Calculated properties

1. WMo3Ru4 (P-6m2), (11-20) surface, 6.9 Å film: r2SCAN+SOC (remark: doubtful: it includes the strain energy of another functional's geometry) surface energy per unit area 2.9 J/m2